Calculated properties

When Li_Ca in fluorite calcium fluoride is calculated with HSE06 (remark: this charge state isn't settled), the r_min(Li–F), charge state q = +2 is 1.94 Å and the Li off-site displacement, q = +2 is 0.60 Å.